First-principles data

PET-OMat-S+D3(BJ) (machine-learned potential) predicts that Mg2Cd5STe6 (#8) has a formation energy per atom of -0.5 eV atom⁻¹.